Computed values

- blue gold (In2Au): r2SCAN meta-GGA longitudinal speed of sound 3.11 km/s, transverse speed of sound 1.48 km/s, Debye temperature 172 K [experimental value: Debye temperature 187 K]